Simulation summary

Within DFT-r2SCAN, a (100) slab of copper tin iridium sulfide (CuSnIrS4) (space group Imma) (terminated by Sn over S) is found to have a work function φ of 4.64 eV.
The (101) surface of Ta2Co2AlSb (space group I-42d) (ending in half a plane of Co over TaSb, Co and TaAl) was studied in DFT-r2SCAN, where its work function φ equals 4.20 eV.
A (10-10) slab of intermetallic NdAuSn (space group P6_3mc) (terminated by AuSn over 2 Nd) was studied in DFT-r2SCAN, where its work function φ equals 4.40 eV.
Within DFT-r2SCAN, a (10-10) slab of intermetallic Ba5Al5Sn (space group P-6m2) (terminated by 2 Ba over 2 Al) is found to have a work function φ of 2.44 eV.
Within DFT-r2SCAN, a (01-12) slab of platinum monoboride (PtB) (space group R-3m) (terminated by B over Pt) is found to have a work function φ of 5.21 eV.
A (001) slab of intermetallic CoIr3 (space group C2/m) (terminated by Co over Ir) was studied in DFT-r2SCAN, where its work function φ equals 4.44 eV.
Within DFT-r2SCAN, the (100) surface of cubic antiperovskite Ca3GeO (space group Pm-3m) (ending in half a plane of Ca2O over CaGe) (remark: The ionisation energy lies outside the usual range, so it may be wrong) is found to have a work function φ of 1.75 eV.
Within DFT-r2SCAN, a (100) slab of neodymium osmium boride (NdOs4B4) (space group P4_2/n) (terminated by B over B and Os) is found to have a work function φ of 5.11 eV.
Within r2SCAN+rVV10, the (11-2) surface of La6SbP2Se3 (space group C2/m) (ending in La6SbP2Se3 over La6SbP2Se3) is found to have a work function φ of 2.75 eV.
Within DFT-r2SCAN, a (100) slab of calcium palladium fluoride (CaPd2F11) (space group I4/mcm) (terminated by a half-occupied layer of CaF over 2 F) (remark: The work function lies outside the usual range, so it may be wrong) is found to have a work function φ of 9.35 eV.
A (001) slab of intermetallic LaPdCd2 (space group Cmcm) (terminated by Cd over LaPd) was studied in DFT-r2SCAN, where its work function φ equals 3.77 eV.
Within DFT-r2SCAN, a (001) slab of strontium iron oxide (Sr2FeO4) (space group I4/mmm) (terminated by O over Sr) is found to have a work function φ of 2.54 eV.
Within DFT-r2SCAN, the (0001) surface of UFe3B2 (space group P6/mmm) (ending in UB2 over 3 Fe) is found to have a work function φ of 2.77 eV.
Within DFT-r2SCAN, a (11-21) slab of ytterbium silver silicide (YbAgSi) (space group P-62m) (terminated by AgSi over Yb) is found to have a work function φ of 3.97 eV.
Within DFT-r2SCAN, a (10-10) slab of NiAs-type rhodium monotelluride (terminated by Te over 2 Rh) is found to have a work function φ of 4.75 eV.
A (0001) slab of Ag3NSeO3 (space group R3c) (terminated by a half-occupied layer of Ag over Se) was studied in DFT-r2SCAN, where its work function φ equals 5.46 eV.
Within DFT-r2SCAN, the (0001) surface of Sc4PdAgZn2 (space group R-3m) (ending in Sc over Zn) is found to have a work function φ of 2.86 eV.
Within DFT-r2SCAN, a (011) slab of intermetallic Sr2Pt2Cd (space group Immm) (terminated by Cd over Pt) is found to have a work function φ of 3.45 eV.
A (001) slab of intermetallic TiNiIrPt (space group Pmmm) (terminated by a half-occupied layer of NiPt over TiIr) was studied in DFT-r2SCAN, where its work function φ equals 4.38 eV.
Within DFT-r2SCAN, a (11-20) slab of intermetallic ScRh3Ga2 (space group P-3m1) (terminated by ScRh3Ga2 over ScRh3Ga2) is found to have a work function φ of 4.47 eV.
A (100) slab of neodymium cobalt silicide (NdCoSi3) (space group I4mm) (terminated by NdCoSi3 over NdCoSi3) was studied in DFT-r2SCAN, where its work function φ equals 4.02 eV.
Within DFT-r2SCAN, a (10-1) slab of strontium calcium yttrium sulfide (SrCa2YS4) (space group P2/m) (terminated by SrCaS2 over CaYS2) is found to have a work function φ of 1.51 eV.
The (20-1) surface of Ba2Ir3O10 (space group C2/m) (ending in O over Ir) was studied in DFT-r2SCAN, where its work function φ equals 6.11 eV.
Within DFT-r2SCAN, the (211) surface of Nd3S4 (space group I-43d) (ending in S over Nd) is found to have a work function φ of 3.18 eV.
Within DFT-r2SCAN, the (100) surface of Gd3CoNi (space group C2/m) (ending in Ni over Gd) is found to have a work function φ of 3.62 eV.
Within DFT-r2SCAN, the (001) surface of CaCo2Ga3 (space group Cmcm) (ending in half a plane of Co over CaGa3) is found to have a work function φ of 3.57 eV.
Within DFT-r2SCAN, a (101) slab of zirconium antimonide (Zr2Sb) (space group I4/mmm) (terminated by Zr over Zr and Sb) is found to have a work function φ of 3.07 eV.
Within DFT-r2SCAN, a (111) slab of intermetallic TaRuRhZn (space group F-43m) (terminated by Rh over Ta) is found to have a work function φ of 4.60 eV.
A (011) slab of copper aluminum sulfide (Cu2AlS3) (space group Imm2) (terminated by a half-occupied layer of Cu over S and Al) was studied in DFT-r2SCAN, where its work function φ equals 6.37 eV.
Within DFT-r2SCAN, the (001) surface of CaPt2Al2 (space group I4/mmm) (ending in Ca over Pt) is found to have a work function φ of 2.43 eV.
Within DFT-r2SCAN, a (10-10) slab of intermetallic ErPtSn (space group P-62m) (terminated by Er over Pt) is found to have a work function φ of 3.45 eV.
A (010) slab of intermetallic Y3Mg2Au3In (space group Amm2) (terminated by Au over Y) was studied in DFT-r2SCAN, where its work function φ equals 3.45 eV.